First-principles data

Calculations on a neutral Nb vacancy in Hf2Ta2NbC5 [I4/mmm] (50-atom cell) with MS-PBEl yield a density of states within about 0.4 eV of the Fermi level of 0.225 states/eV per atom.
With HSE12s, we obtain for a Cr dopant on a vanadium site (Cr_V) (8-fold site) in V5BGe3 [P63/mcm] (1 in every 20 substituted) a density of states within about 0.4 eV of the Fermi level of 0.514 states/eV per atom.
Calculations on the neutral Pt vacancy (V_Pt) in PtSTe [C2/m] (36 atoms per supercell) with HSE06+D3(BJ) yield a density of states within about 0.4 eV of the Fermi level of 0.147 states/eV per atom.
Calculations on Zr3Ge [P1] with PBEsol yield a density of states within about 0.4 eV of the Fermi level of 0.973 states/eV per atom.
Calculations on a neutral Fe-on-Co antisite in FeCoGa [I4mm] (27-atom cell) with PBEsol yield a density of states within about 0.4 eV of the Fermi level of 0.737 states/eV per atom, a spin polarisation near the Fermi level of -37.64 %, a net spin moment of the cell of 31.28 μB and a largest spin moment on one atom of 2.248 μB.
Calculations on ZnCu6Pt5 [Immm] with HSE06 yield a density of states within about 0.4 eV of the Fermi level of 0.309 states/eV per atom.
Calculations on a neutral Nb vacancy in a sheet of PtNb2S6 (27-atom cell) with HSE03 (remark: doubtful: the average over energy may be far from the value at the Fermi level itself, and can even change the other way) yield a density of states within about 0.4 eV of the Fermi level of 0.137 states/eV per atom.
With PBEsol, we obtain for Ni substituting for Au (14-fold site) in Ca4Au3Sb [I4/mmm] (1 in 12) a density of states within about 0.4 eV of the Fermi level of 0.504 states/eV per atom, a spin polarisation near the Fermi level of -3.68 % and a largest spin moment on one atom of 0.236 μB.
With PBEsol, we obtain for the neutral I vacancy (V_I) in Mo3S3I [R-3] (28 atoms per supercell) a density of states within about 0.4 eV of the Fermi level of 0.541 states/eV per atom.
Calculations on 1T-niobium disulphide with optB86b-vdW yield a density of states within about 0.4 eV of the Fermi level of 0.514 states/eV per atom.
Calculations on GaBaGe [P63/mmc] with r2SCAN yield a density of states within about 0.4 eV of the Fermi level of 0.414 states/eV per atom.
With r2SCAN+D3(BJ)-ATM, we obtain for a S dopant on an O site (S_O) in rutile ruthenium(IV) oxide (1 in every 16 substituted) a density of states within about 0.4 eV of the Fermi level of 0.578 states/eV per atom.